Simulation summary

Sc₃BC₃, slab model of the (110) surface, about 12 Å thick (on the ordered crystal's own axes), with Hf for the outermost Sc
functional: hybrid DFT (HSE06)
work function: 3.52 eV

IrRh₃Cu₃ (0001) surface (space group P6₃/m), 10.8 Å film
functional: DFT-PBEsol
work function: 5.26 eV